Calculated properties

| formula | case | method | remark | harmonic free energy of adsorption at 10 Pa (200 °C) [eV] | harmonic free energy of adsorption at 10 Pa (300 °C) [eV] | harmonic free energy of adsorption at 10 Pa (400 °C) [eV] |
|---|---|---|---|---|---|---|
| HI on the (111) surface of rhodium | - | RPBE//rev-vdW-DF2 | the same calculation in rev-vdW-DF2 missed its lab check on binding energies; some starts fell apart, so it may be short-lived | 0.88 | 1.09 | 1.29 |
| (CH3)3CNH2 on the (110) surface of tungsten | - | rev-vdW-DF2 | this method missed its lab check on binding energies | -0.12 | 0.14 | 0.40 |
| CH3CH2OH on the (110) surface of molybdenum | - | optB88-vdW//rev-vdW-DF2 | the same calculation in rev-vdW-DF2 missed its lab check on binding energies | 0.28 | 0.53 | 0.77 |
| Al(N(CH3)2)2(CH3O) adsorbed on Al-terminated Al3Ta(110) | - | r2SCAN+rVV10//rev-vdW-DF2 | the same calculation in rev-vdW-DF2 missed its lab check on binding energies | -1.94 | -1.59 | -1.25 |
| ZnF2 on the (111) surface of iridium | - | rev-vdW-DF2 | this method missed its lab check on binding energies | -0.28 | -0.06 | 0.15 |
| Al(CH3CH(CH2)CH3)2(dmap) adsorbed on Al/Ni-terminated NiAl(110) | dmap: 1-dimethylamino-2-propoxide | optB88-vdW//rev-vdW-DF2 | the same calculation in rev-vdW-DF2 missed its lab check on binding energies | -0.52 | -0.21 | 0.10 |
| CH3CH2CH3 adsorbed on Si-terminated C49-TiSi2(021) (axes a < c < b) | - | r2SCAN+rVV10//rev-vdW-DF2 | the same calculation in rev-vdW-DF2 missed its lab check on binding energies | 0.78 | 0.98 | 1.19 |
| CH3C(CH2)CH3 on the (10-15) surface of ruthenium | - | RPBE//rev-vdW-DF2 | the same calculation in rev-vdW-DF2 missed its lab check on binding energies | 0.54 | 0.80 | 1.05 |